Calculated properties

With PET-OMat-S (machine-learned potential), we obtain for Li2MnSnSe4 (space group No. 82) a ΔE_f of -0.76 eV per atom.

Calculations on CoNiPt2 (space group No. 2) with r2SCAN yield a ΔE_f of -0.11 eV per atom.

Calculations on Au3Cu2 (space group No. 166) with PBEsol yield a ΔE_f of 0.04 eV per atom.

With LDA, we obtain for Co3CuAl4 (space group No. 10) (remark: doubtful: it includes the strain energy of another functional's geometry) a ΔE_f of -0.46 eV per atom.

With r2SCAN, we obtain for RuSi3O8 (space group Immm) a ΔE_f of -2.41 eV per atom.

With PBEsol+D3, we obtain for Mg2Al2Te5 (space group No. 164) (remark: doubtful: it includes the strain energy of another functional's geometry) a ΔE_f of -0.57 eV per atom.

With TPSS, we obtain for RbBaHgBi (space group F-43m) a ΔE_f of -0.61 eV per atom.

With PBEsol, we obtain for Ba5BiAsO2 (space group No. 8) a ΔE_f of -1.72 eV per atom.